Simulation summary

Within ωB97M-V/SMD//B3LYP-D4 with no outer waters, [Ce(C2H6O7P2)(H2O)6]⁺ dissolved in water (capped square antiprismatic, doublet, ligand bound by 1 alcohol OH and 2 phosphoryl O, protonated at coordinated alcohol O and phosphoryl O ×2; ligand, in any protonation state: 1-hydroxyethane-1,1-diphosphonate) is found to have an IAO net charge q(Ce) of 1.42 e, a ligand IAO charge, 1-hydroxyethane-1,1-diphosphonate of -1.33 e, a mean IAO partial charge on the H₂O ligands of 0.15 e, a q_IAO(most positive H) of 0.432 e and an unpaired spin population on the Ce atom of 1.01.